Simulation summary

Crystal; Symmetry; Case; Functional; Remark; Result
monoclinic hafnium oxide; -; fluorine interstitial defect (Fᵢ), net spin 1 μB at charge 0 and 0 μB at charge -1, in a metastable form at charge 0; DFT (r2SCAN); such energies were too low in their lab check; vertical photoluminescence energy for electron capture at charge 0 2.51 eV
unsupported (011) nanosheet comprising 8 cationic layers of orthorhombic Pca21-ZrO₂; -; polar axis c, with 1 × (O replaced by 2 F) on each face per 38 Å² cell, faces named by its polarization as cut; r2SCAN+rVV10; "not checked against measurements; the film left that phase as it relaxed, and what it became depends on the search"; "out-of-plane distance between metal-ion layers 1 and 2, numbered from the positively poled face 1.490 angstrom; out-of-plane distance between metal-ion layers 2 and 3, numbered from the positively poled face 1.979 angstrom; out-of-plane distance between metal-ion layers 3 and 4, numbered from the positively poled face 1.722 angstrom; out-of-plane distance between metal-ion layers 4 and 5, numbered from the positively poled face 1.931 angstrom; out-of-plane distance between metal-ion layers 5 and 6, numbered from the positively poled face 1.725 angstrom; out-of-plane distance between metal-ion layers 6 and 7, numbered from the positively poled face 1.986 angstrom"
zinc-blende aluminum phosphide; -; molybdenum interstitial defect (Moᵢ), with the pure elements as reservoirs; r2SCAN with HSE06 band edges; "a lower state may be missing; not checked against measurements"; "formation energy with the Fermi level at midgap 2.69 eV; most stable charge state with the Fermi level at midgap 1 e"
Ti solute atom at the Σ3 (111) symmetric tilt grain boundary about [1-10] in fcc Ir; -; substituting for Ir 2.2 Å from the boundary plane, one solute atom per 0.77 nm²; DFT (r2SCAN); this method missed its lab check; E_seg relative to a substitutional site in bulk Ir (negative if bound) -0.14 eV
polar orthorhombic (Pca21) Hf0.5Zr0.5O2 with Ni on 6.25% of the cation sites and compensating vacancies on 3.12% of the O sites; -; stress-free, one quasi-random Hf15Zr15Ni2O62 cell; r2SCAN+rVV10; -; "crystal volume per cation-sublattice site 33.41 Å^3; avg. polar displacement of anions vs. ideal fluorite lattice sites 0.242 angstrom; spin-only net moment per cell, calculation started from ferromagnetic alignment 4 μ_B"
Si2H6 adsorbed on β-Si3N4(0001) with 6.0 OH and 6.0 NH per nm²; -; coverage 0.67 per nm², intact; HSE06-D3//r2SCAN+rVV10; "not checked against measurements; the surface is metastable, as it has a lower form"; adsorption energy E_ads (negative = exothermic) -0.46 eV
TlNa₂; C222₁, orthorhombic; r2SCAN structure, axes a < c < b; LAK; -; "areal ballistic conductance for transport normal to the (001) plane 0.0617 ×10¹⁵ S/m²; areal ballistic conductance for transport normal to the (100) plane 0.0608 ×10¹⁵ S/m²; areal ballistic conductance for transport normal to the (010) plane 0.0578 ×10¹⁵ S/m²; areal ballistic conductance for transport normal to the (110) plane 0.0605 ×10¹⁵ S/m²; areal ballistic conductance for transport normal to the (101) plane 0.0625 ×10¹⁵ S/m²; areal ballistic conductance for transport normal to the (011) plane 0.0626 ×10¹⁵ S/m²"
an isolated pair of neutral Cu and Re atoms; -; lowest electronic state found, relative to the separate atoms; scalar-relativistic ωB97M-V; not checked against measurements; "interaction energy at a separation of 0.8 Å 421.6 eV; interaction energy at a separation of 0.9 Å 248.2 eV"
gaseous Ir(MeCp)(CO); -; name: carbonyl(methylcyclopentadienyl)iridium; ωB97M-V//ωB97X-D3(BJ); a ground state's spin is unsure; "C 2p character of the orbital vacated on vertical ionization 34 %; Ir 5d character of the orbital vacated on vertical ionization 32 %; Ir 6s character of the orbital vacated on vertical ionization 26 %; ionized-orbital character not attributable to occupied free-atom shells (vertical ionization) 4 %; √⟨r²⟩ of the orbital emptied upon vertical ionization 1.9 angstrom"
an N vacancy near the interface of Si3N4 on Si(001); -; 0.1 Å into the Si from interface 1; HISS; "one site in one model; the same calculation in HSE06 missed its lab check"; "thermodynamic charge-state transition energy (+1/0) from the top of the silicon valence band 0.54 eV; thermodynamic charge-state transition energy (0/-1) from the top of the silicon valence band 1.17 eV"
reaction Ru(acac)* + H* → Ru* + Hacac* on Al-terminated RuAl(100); -; Hacac: acetylacetone (enol), acac: acetylacetonate; RPBE//rev-vdW-DF2; "the barrier may be far too high, as the path may not begin at the reactant's lowest pose; only an estimate, as no saddle converged"; reaction barrier referenced to the separately adsorbed reactants 1.73 eV
layered hexagonal (held flat) GaN with In on 33.3% of the cation sites; -; clamped to the wurtzite phase's (0001) plane at -3% biaxial strain, one quasi-random Ga32In16N48 cell; HSE06 on r2SCAN+rVV10 geometries; this method missed its lab check; calculated electronic band gap (counting any defect levels) 1.94 eV
a-SiO₂ (4.1 OH/nm²); -; "trichloro(cyclopentadienyl)hafnium adsorbed on a full inhibitor layer of (dimethylamino)trimethylsilane (bound by SiMe3(NMe2) + H* → SiC3H9* + C2H7N; 2.8 per nm²), less one molecule per cell,, 1.45 nm² cell"; r2SCAN+rVV10; "one patch of a glass that a learned potential made; the slab has a lower form"; "minimum Cl(molecule)–Si(surface) distance 3.58 angstrom; height of the precursor's Hf relative to the undisturbed layer's topmost non-H atom 0.9 angstrom; Q_Bader(adsorbate) 0.01 e"
adsorbate-free Co (0001) facet; -; "surface Co atom (bonded to 9 Co, and to C and Pt of the adsorbate; 0.2 Å above the adsorbate-free surface's top heavy atom; one of 2 alike) beside reacted Pt(MeCp)Me3 (split into C7H10Pt (on Co) and 2 × CH3 (on Co)), coverage 1.19 per nm²"; PBEsol ΔSCF on r2SCAN+rVV10 geometries; "its lab check passed, but had no case like this; other products may be lower; about the mean of a spin-split line"; ΔBE(Co 2p3/2) vs. the substrate peak -0.16 eV
O2 adsorbed on Si-terminated hexagonal MoSi2(10-11); -; -; rev-vdW-DF2; -; "ΔE_ZPE upon adsorption 0.04 eV; net Bader charge of the adsorbate -1.63 e; work function change upon adsorption at one adsorbate per 1.07 nm² 0.34 eV; highest harmonic wavenumber of the adsorbate 608 cm-1"
the transition state of the gas-phase ligand exchange Cu(acac)2 + AlH(CH3)2 → CuH(acac) + Al(acac)(CH3)2; -; "doublet path, step 1 of 2; acac: acetylacetonate"; ωB97X-D3(BJ); -; "imaginary frequency ν‡ (absolute value) 53 cm-1; length of the extra copper-aluminum bond connecting the two reaction partners 2.74 angstrom; MBO of the extra Cu–Al bond between the two reactants 0.16; Hirshfeld charge of the first reactant fragment 0.26 e; integrated spin density on the atoms of reactant 1 0.99"
O₂ on an initially clean (110) surface of GaAs; -; coverage 0.74 per nm², intact; r2SCAN+rVV10; a bond of the surface opens; "net Bader charge of the adsorbate -1.34 e; vacuum level shift ΔE_vac due to adsorption 0.03 eV; modulus of the adsorbate's Hirshfeld-projected spin magnetic moment 0.00 μ_B"
θ-CuAl2; I4/mcm; Li on Cu's site; RPBE; not checked against measurements; "lowest principal elastic dipole moment (positive sign: defect expands the lattice) 0.4 eV; second-largest principal component of the elastic dipole tensor (positive if the defect expands the lattice) 1.4 eV; P1 (elastic dipole principal values ordered P1 ≥ P2 ≥ P3, positive for dilatation of the crystal) 1.4 eV"
aqueous reaction Si(OCH₃)₂(CH₂CH₂CH₃)-OCH₃ + H₃O⁺ (acid hydrolysis of the Si-O bond); -; 3 further explicit waters, etchant at 1 mol/L, associative path; r2SCAN-D4/SMD//B3LYP-D4; "this method missed its lab check; probably too high, as the hydronium must stay beside the bond"; "Gibbs free energy of activation ΔG‡ at 25 °C for the greatest climb from the reactants or any previously reached minimum 88.2 kJ mol⁻¹; log10(k_Eyring/s⁻¹) per bond at 25 °C with 1 mol/L etchant -2.7"
gas-phase dissociative electron attachment e⁻ + Si(vinyl) → Si + C2H3⁻; -; -; PBE0-D3(BJ)//ωB97X-D3(BJ); not checked against measurements; thermochemical threshold at 0 K 2.94 eV
vapor-phase NH₃ addition to MoOF₄ producing Mo(NH₂)(OH)F₄; -; -; CCSD(T)//ωB97X-D3(BJ) (ωB97X-V for some structures); "not checked against measurements; its basis overbinds saddles with such heavy atoms, so the barrier is probably too low"; Δ‡H at 298 K (singlet PES, referenced to separated reactants) 154.5 kJ mol⁻¹
amorphous In-Ga-Zn-O (In:Ga:Zn = 5:1:6); -; "Zn atom (bonded to 4 O; 3.64 Å from the defect) at interstitial H (charge +1; as a hydroxyl; nearest metals Zn at 2.6 Å, Zn at 2.6 Å, In at 2.6 Å, Zn at 2.8 Å and Zn at 2.8 Å)"; LAK on r2SCAN geometries; "such values missed their lab check; a learned potential made the glass; includes a lasting rearrangement of the glass"; ⁶⁷Zn quadrupolar coupling constant C_Q 21.0 MHz
Mn segregant at the O-terminated Rh(111)/SiO₂(0001) coincidence interface (SiO₂ as α-quartz); -; most stable interstitial site, one solute atom per 0.81 nm², matched at 13:4 surface cells, rotated by 13.9°, SiO2 strained by -1.5% and -1.5%; DFT (r2SCAN); "not checked against measurements; an idealized interface, with no sites tried inside the SiO2"; E_seg relative to a substitutional site in bulk Rh (negative if bound) -0.87 eV
elementary step *N₂H₄ → 2 *NH₂ on Ru(0001) in the presence of 5.9 preadsorbed NH species per nm²; -; 1.02 nm² cell; harmonic transition-state theory on optB88-vdW//rev-vdW-DF2; the same calculation in rev-vdW-DF2 missed its lab check on clean surfaces' barriers; "log10 of the forward rate constant in s⁻¹ at 200 °C 11.0; log10 of the forward rate constant in s⁻¹ at 300 °C 11.4; log10 of the forward rate constant in s⁻¹ at 400 °C 11.7"
non-crystalline In-Zn oxide of metal composition In:Zn = 1:3; -; "O atom (bonded to 2 In and 2 Zn; 3.14 Å from the defect) at an O vacancy holding one H (charge -1; as H on metal; the missing O was bonded to 1 In and 3 Zn; nearest metals Zn at 1.9 Å, Zn at 2.0 Å, Zn at 2.1 Å, In at 2.1 Å and Zn at 3.0 Å)"; HSE06 on r2SCAN geometries; "such values missed their lab check; a learned potential made the glass; it may ionize in a larger cell; metals trap two of the electrons, and in HSE06 such forms are almost never as stable as charge +1; the sign means little, as η is near 1"; ¹⁷O QCC (C_Q) 3.74 MHz
O–Ar pair (neutral atoms, isolated); -; lowest electronic state found, relative to the separate atoms; scalar-relativistic Hartree-Fock; not checked against measurements; "interaction energy at a separation of 1.4 Å 5.742 eV; interaction energy at a separation of 1.5 Å 4.869 eV; interaction energy at a separation of 1.6 Å 4.361 eV; interaction energy at a separation of 1.8 Å 3.030 eV; interaction energy at a separation of 2 Å 1.572 eV; interaction energy at a separation of 2.2 Å 0.787 eV"
2×1-reconstructed Si(100) slab with both atoms of every dimer singly H-terminated; -; "C atom (in C4H13N2Si; bonded to 3 H and N; one of 4 alike) of the adsorbed product of the step Si-H* + SiH(NMe2)3 → Si-SiH(NMe2)2* + HNMe2, coverage 0.85 per nm²"; HSE06 ΔSCF on r2SCAN+rVV10 geometries; "its lab check passed, but had no case like this; the product may have lower forms"; C 1s core-electron binding energy (CEBE) from the adsorbate-free substrate's vacuum level on a scale anchored to one measured line 290.05 eV
gaseous Ru(CO)4(PF3)⁻; -; doublet, anion of: tetracarbonyl(trifluorophosphine)ruthenium; ωB97X-D3(BJ); -; largest C–Ru–P bond angle 120 °
dissociation of adsorbed CHC into adsorbed C2 and H on the N/Ti-terminated TiN(100) surface; -; -; rev-vdW-DF2; not checked against measurements; reaction energy with each species adsorbed separately 1.57 eV
F_O defect in melt-quenched amorphous InGaZnO₄ (quench rate: 3 K/ps); -; at an O site originally bonded to Zn at 1.96 Å, Ga at 2.02 Å, In at 2.19 Å, In at 2.26 Å, Fermi level at the conduction band minimum, against ½F2 and ½O2; hybrid DFT (HSE06); "a learned potential made the glass; not checked against measurements; one site in one model"; formation energy in charge state +1 -0.64 eV
reaction Ni(iPr-amd)2* + H* → Ni(iPr-amd)* + HiPr-amd* on Ni/Si-terminated NiSi(111); -; HiPr-amd: N,N'-diisopropylacetamidine, iPr-amd: N,N'-diisopropylacetamidinate; harmonic transition-state theory on optB88-vdW//rev-vdW-DF2; "the same calculation in rev-vdW-DF2 missed its lab check on barriers; the path may rise further; the barrier may be far too high, as the path may not begin at the reactant's lowest pose; only an estimate, as no saddle converged"; "log10 k_fwd (s⁻¹ per site, unit coverages) at 200 °C -8.9; log10 k_fwd (s⁻¹ per site, unit coverages) at 300 °C -5.2; log10 k_fwd (s⁻¹ per site, unit coverages) at 400 °C -2.7; log10 kb (s⁻¹ per site, unit coverages) at 300 °C -22.1"
Mo(PF₃)₆ adsorbed on the Mo(110) surface precovered with 4.6 × 10^14 N atoms/cm²; -; 1.75 nm² cell; optB88-vdW//rev-vdW-DF2; "the same calculation in rev-vdW-DF2 missed its lab check on clean surfaces; the search may have missed a lower arrangement of the layer"; "E_ads (negative if bound) -0.80 eV; ΔΔE_ads vs. clean surface (positive = weaker binding) -0.15 eV"